compound, symmetry, system, method, remark, total magnetic moment per atom [μB per atom]
hafnium vanadium oxide HfVO4, "P2/c, monoclinic", "(010)-oriented surface, 5.1 Å film", LDA+SOC, -, 0.17
potassium manganese hydride K2MnH6, "Fm-3m, cubic", "(110)-oriented surface, 5.7 Å film", r2SCAN+rVV10, -, 0.33
iron cobalt germanide Fe2Co3Ge, "P-3m1, trigonal", "(10-10)-oriented surface, 10.3 Å film", PBEsol, -, 1.61
Cr2WMo3Nb2N4, "I4mm, tetragonal", -, PBEsol, -, 0.27
Sr2CoCuP2, P-6m2, "(11-20) surface, 5.9 Å film", PBEsol, -, 0.10
Pt3V2S3Se7, "Cm, monoclinic", "2D sheet, 2 layers", r2SCAN+D3(BJ), -, 0.13
calcium iridium oxide CaIr2O6, "P-31m, trigonal", "(11-20)-oriented surface, 7.9 Å film", HSE06, -, 0.30
intermetallic MnFe3PdNi5, "Pmm2, orthorhombic", -, LDA, -, 1.21
CeCu2In, Fm-3m, "(110) surface, 4.7 Å film", LDA+SOC, -, 0.22
uranium platinum carbide U2PtC2, "I4/mmm, tetragonal", -, r2SCAN+SOC, -, 0.56
WCo, R-3m, "(10-10) surface, 4.6 Å film", PBEsol, -, 0.20
(100)-oriented intermetallic Fe5Pt5Pd2 surface, "C2/m, monoclinic", 12.1 Å film, r2SCAN, -, 1.53
manganese zinc gallium oxide MnZnGa4O8, "F-43m, cubic", -, BLYP, -, 0.36
(110)-oriented intermetallic Ti3Fe4Ga surface, "P4/mmm, tetragonal", 6.2 Å film, r2SCAN, doubtful, 0.51
titanium vanadium tantalum germanide TiV2Ta3Ge3, "Amm2, orthorhombic", -, optPBE-vdW, -, 0.27
(001)-oriented intermetallic Co2Pt2Ni3 surface, "I4/mmm, tetragonal", 12.2 Å film, r2SCAN, -, 0.94